Simulation summary

Formula; Symmetry; Theory; net magnetic moment of the monolayer [μB per formula unit]; Single-layer thickness (outermost atoms, center to center) [Å]; Bulk layer spacing d [Å]; Shortest interatomic distance between layers [Å]
Ta2Te2Se; C2/m; r2SCAN+rVV10; 0.04; 4.37; 6.99; 3.76
monoclinic Ba₆O₂Sn; C2/m, No. 12; r2SCAN+rVV10; 0.28; 6.21; 8.64; 4.08
triclinic C₃₀H₂₆Co₃O₁₆; P-1, No. 2; r2SCAN+rVV10; 3; 15.35; 11.46; 2.35
triclinic AgF₁₂V₂; P-1, No. 2; r2SCAN+rVV10; 1; 7.38; 8.30; 2.79